* P42/nmc-phase Hf0.25Zr0.75O2 whose cation sites are 12.5% Ga and whose O sites are 3.12% vacant, the vacancies compensating the dopant, 0 GPa, Zr21Hf7Ga4O62 quasirandom supercell, single configuration: HSE06 on r2SCAN+rVV10 geometries (remark: the same calculation in r2SCAN+rVV10 missed its lab check; the polar phase is strongly distorted; the tetragonal cell is distorted, and is tetragonal only on average) ΔE relative to the polar Pca2_1 phase -29.7 meV per formula unit
* vacant Si site with added H near the interface between amorphous SiO2 and the amorphous InGaZnO4 beneath it, a-SiO2 side of interface 1, d = 1.8 Å: TASK (remark: one site in one model; one charge is only metastable; the passivant doesn't stay bonded at the defect; includes a wider rearrangement of the stack; its depth differs with its charge; the same calculation in HSE06 missed its lab check) E(+3/+1) − E_V, with E_V of amorphous InGaZnO4 -1.06 eV
* interstitial N2 molecule in amorphous In-Ga-Zn oxide (In:Ga:Zn = 1:1:4): HSE06 (relaxed in HSE06) (remark: a learned potential made the glass; not checked against measurements; a lower hop is often missed; one hop doesn't show how mobile it is) N2 migration barrier standard deviation (lowest single hop per site, over sites next to voids, defect charge 0) 0.63 eV
* an O vacancy near the interface of amorphous Al2O3 on ZnO(11-20), 1.3 Å into the amorphous Al2O3 from interface 2, at a site bonded to 2 Al + 1 Zn: DFT (r2SCAN) (remark: one site in one model; shallow levels aren't counted; a lower structure may be missing) thermodynamically stable charge state for all Fermi levels in the ZnO gap 2 e
* Si27C18O45H54 model of porous organosilicate glass (SiCOH) with two methyls for every three silicon atoms, reaction Si-CH3 + CH3OH → Si-OCH3 + CH4 of one molecule with one Si-CH3 bond, one site picked for a low-lying TS, d(Si–C) = 1.84 Å, attacked Si bound to 3 O + 1 C, leaving C to 3 H + 1 Si, ∠Si–C–X = 111°, 111°, 112°: transition-state theory on r2SCAN+rVV10 (remark: not checked against measurements; the glass is a bond-switching model; may be several orders of magnitude too high; no tunnelling or back reaction) log10 of the rate constant in s⁻¹ from the pre-reaction complex at 25 °C -21.3, log10 of the number of reactions per bond per second at 25 °C when equilibrated with the gas at 1 bar -21.4
* Zr(NEtMe)4 adsorbed on GaN(0001), with NH2 on three in four of the top Ga atoms and NH3 on the rest, molecularly adsorbed at 0.95 per nm²: r2SCAN+rVV10 (remark: the slab has an unscreened polarization field) smallest interatomic distance between non-bonded adsorbate H and surface H atoms 2.12 Å, largest change in d(Zr–N) from the free to the adsorbed molecule 0.035 Å, largest adsorption-induced change in C-C bond length 0.010 Å
* amorphous InGaZnO4 of low density (4.75 g/cm³), Zn atom (bonded to 4 O; 2.40 Å from the defect) at two interstitial H from a split H2 (charge 0; as one H on metal and a hydroxyl; the metals nearest to either H are In at 1.7 Å, Zn at 2.4 Å, Zn at 2.4 Å, In at 2.8 Å and Zn at 3.4 Å): LAK on r2SCAN geometries (remark: such values missed their lab check; a learned potential made the glass; the structure isn't a minimum in HSE06; the sign means little, as η is near 1) ⁶⁷Zn C_Q -14.8 MHz
* gaseous AsMe2(NHtBu)⁺, doublet, cation of: (tert-butylamino)dimethylarsine: ωB97X-D3(BJ) maximum Hirshfeld spin population on a single CH3 ligand 0.10, stockholder spin population of the tert-butylamido ligand 0.39
* α-Al2O3 (R-3c), C on Al's site, charge -1, no free-carrier scattering, 1e20 defects/cm³: PBEsol (partly with r2SCAN force constants) + T-matrix and Boltzmann transport (remark: the same calculation in r2SCAN missed its lab check on dopants that give free carriers; the defect's scattering is probably a little low) mean defect scattering rate of 2 THz phonons 0.96 ns⁻¹, mean defect scattering rate of 3 THz phonons 5.2 ns⁻¹, mean defect scattering rate of 4 THz phonons 21 ns⁻¹, mean defect scattering rate of 6 THz phonons 180 ns⁻¹, mean defect scattering rate of 8 THz phonons 160 ns⁻¹, mean defect scattering rate of 12 THz phonons 190 ns⁻¹
* thermal ALD of Rh on Rh(100) from Rh(cod)Cp, then O3, then H2, doses: 10 Pa for 2 s then 100 Pa for 10 s then 100 Pa for 10 s, with 5 s purges, cod: 1,5-cyclooctadiene: a mean-field microkinetic model on rev-vdW-DF2 (worse than guessing on published processes) (remark: this model missed its lab check; the model has no sink for the precursor's carbon, so any that stays limits growth; saturation is unsure, as dense layers rebuild the surface; no growth of Rh; that may be false, as this functional puts deposition too far uphill) net Rh loading per cycle at T = 100 °C 0.00 atoms/nm²
* the reaction Cu(Cp)* + H* → Cu* + CpH* on Al/Cu-terminated η2-CuAl(001) (axes b < c < a): harmonic transition-state theory on r2SCAN+rVV10//rev-vdW-DF2 (remark: the same calculation in rev-vdW-DF2 missed its lab check on barriers; the saddle is only one stage's, and another may be higher; DFT didn't follow the whole path) log10 of the forward rate constant in s⁻¹ at 200 °C, per site at unit coverages -2.7, log10 of the forward rate constant in s⁻¹ at 300 °C, per site at unit coverages -0.3, log10 of the forward rate constant in s⁻¹ at 400 °C, per site at unit coverages 1.3, log10 of the site-normalized backward rate constant in s⁻¹ at unit coverages, 300 °C 4.0
* gas-phase dissociative ionization e⁻ + TiF3(NMe2) → TiF2(NMe2) + F⁺ + 2 e⁻: CCSD(T)//ωB97X-D3(BJ) (remark: not checked against measurements; some of this molecule's thresholds have a large triples correction) 0 K thermochemical limit for the reaction 23.27 eV